With GGA-PBEsol, we obtain for BeZn4Te5 (space group I-4m2) an E_form of -0.4 eV per atom. Measurements on SrCO3 (Pnma) find a formation enthalpy of -1218.4 kJ/mol (298 K). With r²SCAN, we obtain for post-aragonite SrCO3 an E_form of -2.4 eV per atom. Calculations on Cr2Mn3Al (space group P4/mmm) with GGA-PBEsol yield an E_form of -0.2 eV per atom. With GGA-PBEsol, we obtain for Pb4GeSe3Te2 (space group R3m) an E_form of -0.4 eV per atom. Calculations on PdAl4Si (space group I41/amd) with LDA (remark: doubtful: it includes the strain energy of another functional's geometry) yield an E_form of -0.3 eV per atom. With r2SCAN+rVV10, we obtain for Tl2PbI4 (space group C2/m) (remark: doubtful: it includes the strain energy of another functional's geometry) an E_form of -0.9 eV per atom. Calculations on LaAuZn2Ga (space group I-4m2) with r²SCAN yield an E_form of -0.5 eV per atom. Calculations on Ag2CdGeS2Se2 (space group C2) with PET-MAD-S 1.6 (machine-learned potential) yield an E_form of -0.4 eV per atom. Calculations on TiCu2Zn (space group F-43m) with GGA-PBEsol yield an E_form of -0.1 eV per atom. With GGA-PBEsol, we obtain for AgTaWMo (space group Pmmm) an E_form of 0.3 eV per atom. Calculations on Ti5Rh3 (space group Im-3m) with PET-OMAD-S (machine-learned potential) yield an E_form of -0.6 eV per atom. With LDA, we obtain for Ca3ZnO4 (space group Cmmm) an E_form of -3.0 eV per atom. With HSE, we obtain for ScCu5 (space group F-43m) (remark: doubtful: it includes the strain energy of another functional's geometry) an E_form of -0.1 eV per atom. With r2SCAN+rVV10, we obtain for Rb4NbO4 (space group C2/m) an E_form of -1.8 eV per atom. Calculations on Ba2AuN (space group R-3m) with r²SCAN yield an E_form of -0.7 eV per atom. With LDA, we obtain for NbIrCu4 (space group F-43m) an E_form of -0.1 eV per atom. Calculations on AgAl2O3I (space group Cm) with GGA-PBEsol yield an E_form of -1.9 eV per atom. Calculations on Mg2ZnO3 (space group Immm) with r²SCAN yield an E_form of -2.1 eV per atom. With SCAN+rVV10, we obtain for MnZnSe2 (space group P-4m2) (remark: not the ground state) an E_form of -0.6 eV per atom. Calculations on Mo2TeSe3 (space group C2/m) with r2SCAN+D3(BJ) yield an E_form of -0.6 eV per atom. With RPA@r2SCAN, we obtain for TaNbNi (space group Ima2) an E_form of -0.2 eV per atom. Calculations on WAlS3O (space group P-1) with r²SCAN yield an E_form of -1.0 eV per atom. Calculations on Pt3Cu (space group I4/mmm) with r²SCAN yield an E_form of -0.1 eV per atom. Calculations on TaTiN2 (space group P-62m) with LDA yield an E_form of -1.7 eV per atom. Calculations on BaCaSnO4 (space group Cmcm) with HSE yield an E_form of -2.3 eV per atom. With HSE, we obtain for WMoRu6 (space group P-6m2) an E_form of -0.1 eV per atom. With r²SCAN, we obtain for KCuTe (space group Cmcm) an E_form of -0.6 eV per atom. With r²SCAN, we obtain for HfW3C2As2 (space group P3m1) an E_form of -0.2 eV per atom. Calculations on Mn3Pd (space group Pm-3m) with GGA-PBEsol yield an E_form of 0.1 eV per atom. With vdW-DF3-opt2, we obtain for Zn2Sn2AsSb3 (space group C2) an E_form of -0.1 eV per atom. Calculations on SnReS4 (space group Cm) with r2SCAN+rVV10 yield an E_form of -0.4 eV per atom. With LDA, we obtain for Ca3Ag2Al (space group P4/mmm) an E_form of -0.3 eV per atom.